DFT results

HSE06 at r2SCAN's lattice predicts that the H_i-C_O complex in HfO2 (Pca21) (charge state -3, 4-fold coordinated O site, C1 symmetry) has a mean H–Hf distance (defect H to 2 Hf neighbours) of 2.000 Å and a mean C–Hf distance (defect C to 4 Hf neighbours) of 2.102 Å.